{"compound": "CuCl2 bulk", "space_group": "C2/m", "system": "etch reaction CuCl2(s) + 2 NMe3(g) → CuCl2(NMe3)2(g)", "method": "HSE06-D3(BJ)//r2SCAN+rVV10", "remark": "only r2SCAN+rVV10 has a lab check's verdict", "overall reaction energy per removed atom [eV]": -0.25}
{"compound": "cyclo[CCCHCHCHCH](ads) on Al3Ti(110), Al-terminated", "method": "RPBE//rev-vdW-DF2", "remark": "the same calculation in rev-vdW-DF2 missed its lab check", "formation energy with CH4(g) and H2(g) as reference states [eV]": 8.48}
{"compound": "palladium monogermanide", "space_group": "Pnma", "system": "slip on (001) with slip vector [010], between atomic planes 0.98 Å apart, axes b < a < c", "method": "DFT (r2SCAN)", "remark": "not checked against measurements", "unstable stacking energy, atoms relaxed laterally as well as along the fault normal [mJ/m²]": 1006, "position of the unstable stacking fault as a fraction of the slip vector (normal and lateral relaxation)": 0.5}
{"compound": "Ga on As's site near the interface of pseudomorphic Al0.25Ga0.75As on GaAs(001)", "system": "4.9 Å into the Al0.25Ga0.75As from interface 1, at a site bonded to 1 Al + 3 Ga", "method": "TASK", "remark": "one site in one model; one charge is only metastable; the same calculation in HSE06 missed its lab check", "(+1/0) charge transition level above the VBM of GaAs [eV]": -0.16}
{"compound": "isolated slab with 8 metal-atom layers built from bulk P21/c HfO2 in the (110) orientation", "system": "with 1 × (O replaced by NH) on each face per 38 Å² cell", "method": "r2SCAN+rVV10", "remark": "not checked against measurements; sensitive to the arrangement of H; the k-mesh can miss a band edge", "mean IE of the two faces [eV]": 5.47, "depth of the conduction band minimum below the vacuum level, averaged over both faces [eV]": 1.49, "theoretical band gap E_g (counting any surface states) [eV]": 4.0}
{"compound": "clean C54-TiSi2(001)", "system": "C atom (bonded to 3 H and C; C-C 1.50 Å) of intact adsorbed acetylacetone (enol), coverage 0.64 per nm²", "method": "PBEsol ΔSCF on r2SCAN+rVV10 geometries", "remark": "not checked against measurements; the thin slab distorts; the surface is metastable, as it has a lower form; the hole is probably overscreened in this small cell; a charge-transfer final state, so the main line may lie higher", "core-level C 1s binding-energy shift (relative to C bonded to 3 H and C in gaseous Hacac, 1.50 Å from its heavy neighbour, after adding the adsorbate-free surface's work function) [eV]": -1.36}
{"compound": "Ni3Si2", "space_group": "Cmcm", "method": "rev-vdW-DF2", "enthalpy of formation at 298 K (harmonic approximation) [eV/atom]": -0.504}
{"compound": "vapor-phase Sn(NH2) splitting into one tin atom and NH2", "method": "ωB97M-V//ωB97X-D3(BJ)", "remark": "not checked against measurements; an atom's spin-orbit lowering may be too small", "dissociation energy at 0 K [eV]": 3.02}